{"compound": "Mn3NP", "space_group": "Cmcm", "system": "no spin", "method": "GGA-PBEsol", "DOS within ~0.4 eV of E_F [states/eV per atom]": 1.346, "E − E_FM (FM-initialized reference) [meV per Mn atom]": 125.1}
{"compound": "MnFe3Ni12", "space_group": "P4/mmm", "system": "+0.5% uniaxial strain along [110]", "method": "HSE", "DOS within ~0.4 eV of E_F [states/eV per atom]": 0.171, "spin polarization around the Fermi energy [%]": 15.78, "largest on-site spin moment [μB]": 3.879}